First-principles data

- TaPtGe [Pnma]: hybrid DFT (HSE06) N(E) within ~0.4 eV of EF 0.392 states/eV per atom